DFT results

transition-state theory on r2SCAN+rVV10 (no better than guessing on published processes) predicts that the initial uptake of MoO2Cl2 with no inhibitor on bare Mo(110) versus hydroxylated wurtzite ZnO(0001), with 5.6 bridging OH per nm² (at 10 Pa precursor) (remark: this method missed its lab check on sticking probabilities; first steps on ideal surfaces, not a film's selectivity; this approach missed its lab check on selectivity; uptake on Mo(110) may be too high; uptake on ZnO may be too high) has an orders of magnitude by which uptake on Mo(110) is faster than on ZnO at 250 °C of 0.0, an orders of magnitude by which uptake on Mo(110) is faster than on ZnO at 400 °C of 0.0 and an orders of magnitude by which uptake on Mo(110) is faster than on ZnO at 550 °C of 0.0.